Calculated properties

r²SCAN+U gives europium dicarbide (EuC₂) (#139) a Curie Weiss temperature of 41 K. In experiments on EuC2 (phase not stated), the Curie-Weiss temperature is 14 K. revTPSS gives InSb2Se4Br (C2/m) a formation energy of -0.46 eV per atom. r²SCAN with HSE06 band edges predicts that calcium on the tungsten site (Ca_W) in tricalcium tungstate (Ca₃WO₆) (#148) (3b position, fractional coordinates 0, 0, 0.5, optimal growth conditions for forming the defect) (remark: further charges may be stable) has a formation energy with Fermi level at valence band top (charge 0) of 6.27 eV, a formation energy with Fermi level at valence band top (charge -1) of 8.65 eV, a formation energy with Fermi level at valence band top (charge -2) of 10.51 eV, a formation energy with Fermi level at valence band top (charge -3) of 12.75 eV and a formation energy with Fermi level at valence band top (charge -4) of 15.98 eV. r²SCAN predicts that barium squarate (BaC₄O₄) (#140) (temperature: 600 K) has a frequency below which heat is carried (90%) of 192 cm-1. r²SCAN gives bismuth copper iridium oxide (Bi₂CuIrO₆) (#14) a states at Fermi level with spin-orbit coupling of 0.24 per eV per atom. r²SCAN gives CCa₂Ge₂Os₂ (#12) a field gradient Vzz (Os) of -5.68 ×10²¹ V/m² and a field gradient's asymmetry (Os) of 0.20. r²SCAN with HSE06 band edges predicts that chlorine on the oxygen site (Cl_O) in lithium ditungstate (Li₂W₂O₇) (#2) (2i site, fractional coordinates 0.08, 0.71, 0.87, growth regime where this defect forms most readily) (remark: further charges may be stable) has a formation energy with Fermi level at valence band top (charge +1) of -2.15 eV. r²SCAN predicts that SiO2 (I-42d) (at 600 K) has a frequency below which heat is carried (50%) of 125 cm-1 and a frequency below which heat is carried (90%) of 384 cm-1. HSE06 predicts that rubidium palladium oxide (Rb₃Pd₂O₆) (#148) has a calculated band gap of 0.62 eV. r²SCAN+rVV10 with HSE06 band edges predicts that I-42d CaGeN2(100) on I-43d Bi4Ge3O12(110) (remark: this method missed its lab check) has a conduction offset (film less substrate) of 2.07 eV. r²SCAN with HSE06 band edges gives Fe on Ca's site in SrCa3O4 (Pm-3m) a unpaired electrons (charge +3) of 3. r²SCAN+rVV10 with HSE06 band edges predicts that Al₂Ge₂O₇(111̄) grown on PbS(110) (remark: this method missed its lab check) has a conduction offset (film less substrate) of 1.57 eV. r²SCAN predicts that Sr2LaWN4 (Pmn21) has an energy above hull of 100 meV/atom, a cohesive energy of 5.48 eV/atom, a density of 5.88 g/cm³ and a formation energy with spin-orbit coupling of -1.148 eV/atom. r²SCAN + SOC gives palladium chromium sulfide (PdCrS₂) (#194) an orbital moments (spins along [120], Cr) of -0.012 μB and an orbital moments (spins along a, Cr) of -0.008 μB. r²SCAN + SOC predicts that potassium strontium vanadium fluoride (KSrVF₆) (#163) has a magnetic anisotropy constant of -0.14 MJ/m³ and a magnetic anisotropy energy of -0.14 meV per magnetic atom. HSE06 + SOC gives hole transport in Mg₂S₄SeZn₃ (#119) a Seebeck coefficient at 600 K (doping 1e+18 per cm³) of 746 μV/K, a Seebeck coefficient at 600 K (doping 1e+19 per cm³) of 548 μV/K, a Seebeck coefficient at 600 K (doping 1e+20 per cm³) of 350 μV/K and a Seebeck coefficient at 600 K (doping 1e+21 per cm³) of 156 μV/K. HSE06 gives Cs2Ce2YS6 (C2/m) a calculated band gap of 1.45 eV. r²SCAN predicts that the 193Ir Mössbauer spectrum of FeCoNiIr (Pmmm) has a quadrupole splitting (Ir) of 0.62 mm/s, a field gradient Vzz (Ir) of 3.89 ×10²¹ V/m² and a field gradient's asymmetry (Ir) of 0.47. r²SCAN predicts that cesium rubidium neptunium oxide (Cs₂RbNp₂O₇) (#4) has a cohesive energy of 5.36 eV/atom and a density of 6.92 g/cm³. r²SCAN with HSE06 band edges predicts that Ge on Hf's site in Hf3GeO8 (P-43m) (in the growth that favours it most) has a formation energy with Fermi level in mid gap of 1.48 eV. r²SCAN+rVV10 predicts that InSSb (#8) has a vibrational free energy (200 K) of -3 meV/atom. r²SCAN predicts that F₄HKOTe (#4) has a rms displacement along one axis at 298 K (K) of 0.169 Å, a rms displacement along one axis at 298 K (H) of 0.199 Å, a rms displacement along one axis at 298 K (Te) of 0.139 Å, a rms displacement along one axis at 298 K (O) of 0.165 Å and a rms displacement along one axis at 298 K (F) of 0.195 Å. HSE06 + SOC predicts that hole transport in NaZn(CO₃)(OH) (#7) has a highest power factor over relaxation time (600 K) of 29 ×10¹⁰ W/(m K² s). r²SCAN + SOC predicts that holes in AlSiSe (R-3m) has a highest power factor over relaxation time (with a coefficient of at least 100 microvolt per K, 600 K) of 23 ×10¹⁰ W/(m K² s). HSE06 + SOC gives NiPd3S4 (P42/m) a undoped conductivity over relaxation time (600 K) of 0.00022 ×10¹⁸ per Ω m s and a undoped conductivity over relaxation time (900 K) of 0.013 ×10¹⁸ per Ω m s. r²SCAN+rVV10 with HSE06 band edges gives R-3 NiTiO3(0001) on Fm-3m PbSe(111) (remark: this method missed its lab check) a conduction offset (film less substrate) of 1.22 eV. DD-RSH-CAM gives an interstitial hydrogen atom (Hᵢ) in bismuth magnesium selenide (Bi₂MgSe₄) (#166) a transition level above valence band (+1/-1) of 0.93 eV and a transition level below conduction band (+1/-1) of 0.28 eV. r²SCAN predicts that rubidium palladium fluoride (Rb₂PdF₆) (#186) has a rms displacement along one axis at 0 K (Rb) of 0.052 Å, a rms displacement along one axis at 0 K (Pd) of 0.039 Å and a rms displacement along one axis at 0 K (F) of 0.071 Å. r²SCAN gives Ta6Mo5Ir (Immm) a field gradient Vzz (Ir) of 2.68 ×10²¹ V/m², a field gradient's asymmetry (Ir) of 0.03, a quadrupole coupling size (Ir) of 52.8 MHz and a highest NQR line (Ir) of 26.4 MHz. r²SCAN+rVV10 gives Cs3NaNp2Te6 (C2/m) an energy above hull of 35 meV/atom. HSE06 predicts that vanadium on the tin site in stannite CZTSe has a transition level above valence band (0/-1) of 0.12 eV and a transition level below conduction band (0/-1) of 0.49 eV. r²SCAN + SOC gives intermetallic Ti₄CrMn₅ (#123) an orbital moments (spins along c, Cr) of -0.015 μB and an orbital moments (spins along a, Cr) of -0.016 μB.